Calculated properties

formula; symmetry; case; method; remark; result
Ga₂NiRuLa; No. 129; (100) surface plane, 8.7 Å thick film; r²SCAN; doubtful; DOS within ~0.2 eV of EF 0.526 states/eV per atom
Zn₂Ni₃La; -; slab model of the (110) surface, approximately 12 Å thick, indexed in the unit cell of the ordered structure; HSE12; -; DOS within ~0.2 eV of EF 0.383 states/eV per atom
ScRuIn; -; (10-10) film, about 11 Å thick (on the ordered crystal's own axes), with Ge for the outermost In; r²SCAN; -; DOS within ~0.2 eV of EF 0.659 states/eV per atom
Sc2HfZn6; P6/mmm; (10-10) surface, 6.4 Å film; HSE; -; DOS within ~0.2 eV of EF 0.692 states/eV per atom
RhZrMg; No. 129; (100) surface plane, 6.5 Å thick film; HSE; -; DOS within ~0.2 eV of EF 0.477 states/eV per atom
hafnium indium carbide; No. 160; -; GGA-PBEsol; -; "DOS within ~0.2 eV of EF 0.246 states/eV per atom; mean carrier speed at the Fermi energy 6.191 10⁵ m/s"
FePdOTe; No. 129; (101) surface plane, 3.5 Å thick film; GGA-PBEsol; doubtful: the cells may differ in a second way, such as a distortion that only some of them made, so their differences needn't come from the stated change; "DOS within ~0.2 eV of EF 0.852 states/eV per atom; spin polarisation in the vicinity of the Fermi level -31.74 %; maximum site-projected spin moment 2.826 μB"
ZnCoIr₂; No. 160; (112̄0) surface plane, 8.1 Å thick film; GGA-PBEsol; -; "DOS within ~0.2 eV of EF 1.088 states/eV per atom; spin polarisation in the vicinity of the Fermi level -18.61 %; maximum site-projected spin moment 1.808 μB"